| compound | space group | functional | result |
|---|---|---|---|
| HfAl2MgN4 | P2/m | DFT (r2SCAN) | volumetric mass density 6.721 g/cc; avg. NN distance r_NN 2.074 angstrom; lattice parameter a 5.168 angstrom; length of lattice vector b 3.042 angstrom; c lattice constant 5.184 angstrom; lattice angle β of the conventional cell 108.5 degrees |
| SrSWO6 | P3 | DFT-PBEsol | bulk elastic modulus 49 GPa |